DFT results

formula; case; method; remark; result
hydroxylated (101) face of α-cristobalite SiO2 with 4.9 OH nm⁻² present as single silanols; "band of the Si-O stretch of OH bonded to Si (mixed with the bend of OH bonded to Si; motion of the slab's own bonds; the higher in wavenumber of 2 such; 4 modes per cell) at the reacting site after the step O-H* + Si(nPr)(OMe)3 → O-Si(nPr)(OMe)2* + MeOH, 1.6 nm² cell"; r²SCAN+rVV10; "such values missed their lab check in r2SCAN+rVV10; the product may have lower forms"; "lowest harmonic frequency in the band 957 1/cm; harmonic vibrational frequency of the band's highest mode 1009 1/cm; harmonic infrared absorption frequency for surface-normal polarisation 963 1/cm; harmonic wavenumber for an electric field parallel to the surface 970 1/cm"
pristine Al(111) slab; "band of the C-C stretch of CH bonded to two C (the 2nd highest in wavenumber of 4 such; 2 modes per cell) at the reacting site after the step RuCp2 → Ru(C5H5)* + C5H5*, 1.1 nm² cell"; r²SCAN+rVV10; "such values missed their lab check in r2SCAN+rVV10; the product may have lower forms"; "lowest harmonic frequency in the band 1359 1/cm; harmonic vibrational frequency of the band's highest mode 1382 1/cm"
bare GaAs(110); "band of the antisymmetric C-H stretch of CH3 bonded to N (the higher in wavenumber of 2 such; 2 modes per cell) at the reacting site after the step SiMe3(NMe2) → SiMe3* + NMe2*, 1.4 nm² cell"; r²SCAN+rVV10; the product may have lower forms; "lowest harmonic frequency in the band 3053 1/cm; harmonic vibrational frequency of the band's highest mode 3061 1/cm"
β-Si3N4(0001) with 6.0 NH2/nm² and 6.0 NH/nm²; band of the Si-N stretch of NH2 bonded to Si (3 modes per cell) at the reacting site before the step N-H* + Ru(EtCp)(dmpd) → N-Ru(EtCp)* + Hdmpd (dmpd = 2,4-dimethylpentadienyl), 1.5 nm² cell; r²SCAN+rVV10; such values missed their lab check in r2SCAN+rVV10; "lowest harmonic frequency in the band 833 1/cm; harmonic vibrational frequency of the band's highest mode 847 1/cm; harmonic infrared absorption frequency for surface-normal polarisation 847 1/cm; harmonic wavenumber for an electric field parallel to the surface 834 1/cm"
pristine Ru(0001) slab; "band of the antisymmetric deformation of CH3 bonded to C (the higher in wavenumber of 2 such; 3 modes per cell) at the reacting site after the step AlMe2(OiPr) → AlMe(OiPr)* + Me*, 1.0 nm² cell"; r²SCAN+rVV10; "such values missed their lab check in r2SCAN+rVV10; the product may have lower forms"; "lowest harmonic frequency in the band 1454 1/cm; harmonic vibrational frequency of the band's highest mode 1484 1/cm"
Si(110) slab with H atoms on the remaining surface sites; "band of the antisymmetric deformation of GeH3 bonded to Ge (mixed with the antisymmetric deformation of GeH3 bonded to Si; 2 modes per cell) at the reacting site after the step Ge2H6(g) → GeH3* + GeH3* (at two bonded surface atoms (bare Si and bare Ge)), 1.3 nm² cell"; r²SCAN+rVV10; the product may have lower forms; "lowest harmonic frequency in the band 868 1/cm; harmonic vibrational frequency of the band's highest mode 885 1/cm"
pristine TiN(100); band of the Hf-Cl stretch of Cl bonded to Hf and Ti (2 modes per cell) at the reacting site after the step HfCl4 → HfCl3* + Cl*, 1.2 nm² cell; r²SCAN+rVV10; "such values missed their lab check in r2SCAN+rVV10; the product may have lower forms; less sure, as it couples to atoms that were held"; "lowest harmonic frequency in the band 338 1/cm; harmonic vibrational frequency of the band's highest mode 357 1/cm"
pristine Co(0001) slab; "band of the Mo-Cl stretch of Cl bonded to Co and Mo (mixed with the symmetric Co-O stretch of O bonded to two Co and Mo; 2 modes per cell) at the reacting site after the step MoO2Cl2 → MoOCl2* + O*, 0.8 nm² cell"; r²SCAN+rVV10; "such values missed their lab check in r2SCAN+rVV10; the product may have lower forms"; "lowest harmonic frequency in the band 311 1/cm; harmonic vibrational frequency of the band's highest mode 333 1/cm"
Ge(100)-(2×1) surface made up of H–Ge–Ge–OH dimers with all OH groups on one side of the row; "band of the N-C stretch of CH3 bonded to N (mixed with the N-C stretch of CH2 bonded to C and N; the higher in wavenumber of 2 such; 3 modes per cell) at the reacting site after the step O-H* + Hf(NEtMe)4 → O-Hf(NEtMe)3* + HNEtMe, 1.3 nm² cell"; r²SCAN+rVV10; the product may have lower forms; "lowest harmonic frequency in the band 1138 1/cm; harmonic vibrational frequency of the band's highest mode 1173 1/cm; harmonic infrared absorption frequency for surface-normal polarisation 1156 1/cm; harmonic wavenumber for an electric field parallel to the surface 1148 1/cm"
bare (0001) surface of α-Al2O3; "band of the antisymmetric C-H stretch of CH3 bonded to Si (mixed with the antisymmetric C-H stretch of CH3 bonded to N; 4 modes per cell) at the reacting site after the step SiMe2(NMe2)2 → SiMe2(NMe2)* + NMe2*, 1.4 nm² cell"; r²SCAN+rVV10; "such values missed their lab check in r2SCAN+rVV10; other bonds also changed, which the equation doesn't show; the product may have lower forms"; "lowest harmonic frequency in the band 3077 1/cm; harmonic vibrational frequency of the band's highest mode 3127 1/cm; harmonic infrared absorption frequency for surface-normal polarisation 3105 1/cm; harmonic wavenumber for an electric field parallel to the surface 3086 1/cm"
OH/4H-SiC(0001) (1 ML, Si on-top sites); "band of the Si-O stretch of OH bonded to Si (mixed with the motion of the slab's own bonds; bend of OH bonded to Si; 7 modes per cell) at the reacting site after the step O-H* + MoO2Cl2 → O-MoO2Cl* + HCl, 1.0 nm² cell"; r²SCAN+rVV10; "an idealized termination; the product may have lower forms"; "lowest harmonic frequency in the band 828 1/cm; harmonic vibrational frequency of the band's highest mode 909 1/cm; harmonic infrared absorption frequency for surface-normal polarisation 891 1/cm; harmonic wavenumber for an electric field parallel to the surface 880 1/cm"